vdW-DF predicts that a neutral Ag vacancy in AgCu2Cl4 in #111 (28-site supercell) has a DOS near E_F (about ±0.4 eV) of 1.322 states/eV per atom.
optB86b-vdW gives neutral Li in an interstitial position in Ta2Pt2Se5Te3 in #156 (36-site supercell) a DOS near E_F (about ±0.4 eV) of 0.410 states/eV per atom.
HSE06 hybrid DFT gives Ti3VMn4 in #123 (remark: doubtful: the average over energy may be far from the value at the Fermi level itself, and can even change the other way) a DOS near E_F (about ±0.4 eV) of 0.773 states/eV per atom.
HSE06 hybrid DFT gives Br at the S position (5-fold site) in Sc3S4 in #2 (substituted fraction x = 1/16) a DOS near E_F (about ±0.4 eV) of 0.287 states/eV per atom.
DFT (PBEsol) gives a neutral Sc antisite on the Cu site in ScHfCuGa in #216 (32-site supercell) a DOS near E_F (about ±0.4 eV) of 0.853 states/eV per atom, a spin polarisation in the vicinity of the Fermi level of 2.07 %, a net spin magnetic moment per cell of 5.523 μ_B and a largest local magnetic moment (spin contribution) of 0.615 μ_B.
HSE06 hybrid DFT gives a neutral Zr vacancy (site 2 of 2) in Zr2Ti3NbN6 in #25 (48-site supercell) a DOS near E_F (about ±0.4 eV) of 0.312 states/eV per atom.
r2SCAN+SOC predicts that a neutral W antisite on the Se site (site 3 of 6) in a sheet of PdZrWSe6 (27-site supercell) has a DOS near E_F (about ±0.4 eV) of 0.281 states/eV per atom.
MS0 gives a neutral Pt antisite on the Mg site in MgPt3 in #139 (32-site supercell) a DOS near E_F (about ±0.4 eV) of 0.751 states/eV per atom.
HSE03+SOC gives Sc3Zr in #12 a DOS near E_F (about ±0.4 eV) of 1.331 states/eV per atom.
r2SCAN+rVV10 predicts that Fe at the Nb position in Ba3Nb2O7 in #139 (substituted fraction x = 1/4) has a DOS near E_F (about ±0.4 eV) of 0.188 states/eV per atom, a spin polarisation in the vicinity of the Fermi level of -44.09 %, a net spin magnetic moment per cell of 3.723 μ_B and a largest local magnetic moment (spin contribution) of 3.653 μ_B.
LAK gives vanadium at the Ta position in AlB2-type tantalum diboride in #191 (substituted fraction x = 1/8) a DOS near E_F (about ±0.4 eV) of 0.308 states/eV per atom.
r2SCAN+rVV10 gives As at the P position (9-fold site) in MgCo6P4 in #187 (substituted fraction x = 1/12) a DOS near E_F (about ±0.4 eV) of 0.552 states/eV per atom.
DFT-LDA predicts that a neutral Yb vacancy in YbNi2 in Fd-3m (24-atom cell) (remark: doubtful) has a DOS near E_F (about ±0.4 eV) of 0.724 states/eV per atom.
DFT-LDA predicts that cobalt(III) selenide in #167 has a DOS near E_F (about ±0.4 eV) of 0.542 states/eV per atom.
HSE12s gives BaCo2N2 in #140 a DOS near E_F (about ±0.4 eV) of 0.217 states/eV per atom.
HSE06 hybrid DFT gives CaLaPt2Ni6B2 in #191 a DOS near E_F (about ±0.4 eV) of 0.229 states/eV per atom.